Calculated properties

K2LaHoS4 (P2/m) was studied in r²SCAN+rVV10, where its effective electron mass at 3° to the a direction equals 0.57 m₀, its m$_{e}$* along b equals 0.60 m₀ and its electron effective mass at 3° from the normal to the ab plane equals 0.81 m₀.
Within r²SCAN+U, V$_{4}$O$_{9}$ (Cmmm) is found to have an electron mass parallel to the c-axis of 0.40 m₀ and an electron effective mass along a of 15 m₀.
monoclinic CuAgAs2O6 (C2/c, No. 15) was studied in r2SCAN meta-GGA, where its electron effective mass at 25° from the normal to the ab plane equals 0.53 m₀, its m$_{e}$* along b equals 0.68 m₀ and its m$_{e}$* (3° from [10$\bar{1}$]) equals 1.1 m₀.
LiTi(CO$_{3}$)(PO$_{4}$) (P2$_{1}$) was studied in r2SCAN meta-GGA, where its m$_{e}$* along b equals 3.5 m₀ and its electron effective mass along a equals 9.2 m₀.
Rb2LiCl3 (Cmcm) was studied in r²SCAN+rVV10, where its electron mass parallel to the c-axis equals 0.42 m₀, its electron effective mass along a equals 0.45 m₀ and its m$_{e}$* along b equals 0.46 m₀.
Within r²SCAN+U, KV(CO3)2 (P-1) is found to have an effective electron mass at 3° to the a direction of 2.2 m₀ and an effective mass of electrons (13° from the normal to the a–c plane) of 14 m₀.
Within r²SCAN+rVV10, RbNaAg2Cl4 (I222) is found to have an electron effective mass along a of 0.47 m₀, a m$_{e}$* along b of 0.52 m₀ and an electron mass parallel to the c-axis of 0.90 m₀.
Within r²SCAN+U, Ti$_{3}$O$_{5}$ (Cmc2$_{1}$) is found to have an electron effective mass along a of 1.0 m₀ and an electron mass parallel to the c-axis of 6.4 m₀.
Within r²SCAN+U+rVV10, Fe$_{2}$PuCl$_{8}$ (C2/m) is found to have an electron mass parallel to the c-axis of 3.4 m₀.
Within r²SCAN+rVV10, C$_{8}$H$_{10}$BrN$_{3}$O$_{2}$ (Cc) is found to have an effective electron mass at 2° to the a direction of 1.4 m₀, an electron effective mass at 2° from the normal to the ab plane of 17 m₀ and a m$_{e}$* along b of 25 m₀.
AuScS2 (C2/m) was studied in r2SCAN meta-GGA, where its m$_{e}$* along b equals 0.32 m₀, its electron effective mass at 10° from the c axis equals 0.55 m₀ and its electron eff. mass (10° off the (100) normal) equals 0.73 m₀.
Ti$_{2}$NiPtSn$_{2}$ (Pm) was studied in r2SCAN meta-GGA, where its electron eff. mass (4° off the (100) normal) equals 0.81 m₀, its m$_{e}$* along b equals 1.3 m₀ and its electron effective mass at 4° from the c axis equals 1.8 m₀.
Within r2SCAN meta-GGA, PaNpVO6 (P-31c) is found to have an electron mass m* in the basal (ab) plane of 2.9 m₀ and an electron mass parallel to the c-axis of 2.7 m₀.
C$_{13}$H$_{12}$Br$_{2}$N$_{2}$Zn (P$\bar{1}$) was studied in r²SCAN+rVV10, where its electron effective mass at 17° from the b axis equals 6.8 m₀ and its electron effective mass at 11° from the c axis equals 7.8 m₀.
Within r2SCAN meta-GGA, PaON (Pnma) is found to have an electron effective mass along a of 1.3 m₀, an electron mass parallel to the c-axis of 1.7 m₀ and a m$_{e}$* along b of 2.6 m₀.
AgPbInF$_{6}$ (P4$_{2}$nm) was studied in r2SCAN meta-GGA, where its electron mass m* in the basal (ab) plane equals 0.96 m₀ and its electron mass parallel to the c-axis equals 1.9 m₀.
CsAgMnBr$_{4}$ (P2$_{1}$/m) was studied in r²SCAN+U+rVV10, where its m$_{e}$* along b equals 0.37 m₀, its conduction-band effective mass along the [10$\bar{1}$] axis equals 0.39 m₀ and its electron eff. mass (24° off the (100) normal) equals 0.43 m₀.
Sr3SbBO3 (P63/mmc) was studied in r2SCAN meta-GGA, where its electron mass m* in the basal (ab) plane equals 0.69 m₀ and its electron mass parallel to the c-axis equals 1.8 m₀.
Within r2SCAN meta-GGA, NaTlPdF6 (P42nm) is found to have an electron mass m* in the basal (ab) plane of 0.83 m₀ and an electron mass parallel to the c-axis of 0.74 m₀.
RbPb$_{2}$MoF$_{8}$ (P2/m) was studied in r²SCAN+U, where its effective electron mass at 7° to the a direction equals 0.67 m₀, its electron effective mass at 7° from the normal to the ab plane equals 0.84 m₀ and its m$_{e}$* along b equals 1.3 m₀.
K$_{2}$Gd$_{4}$Cu$_{4}$S$_{9}$ (C2/m) was studied in r2SCAN meta-GGA, where its m$_{e}$* along b equals 0.37 m₀ and its electron effective mass along a equals 1.2 m₀.
C$_{8}$H$_{10}$O$_{3}$ (P2$_{1}$) was studied in r²SCAN+rVV10, where its electron effective mass along a equals 2.0 m₀, its effective mass of electrons along the ab-plane normal equals 12 m₀ and its m$_{e}$* along b equals 33 m₀.
Within r²SCAN+rVV10, LiInBr4 (P-42c) is found to have an electron mass m* in the basal (ab) plane of 0.48 m₀ and an electron mass parallel to the c-axis of 0.63 m₀.
Within r2SCAN meta-GGA, orthorhombic AlScCa2Se5 (Cmc2_1, No. 36) is found to have an electron effective mass along a of 0.32 m₀, an electron mass parallel to the c-axis of 0.78 m₀ and a m$_{e}$* along b of 2.6 m₀.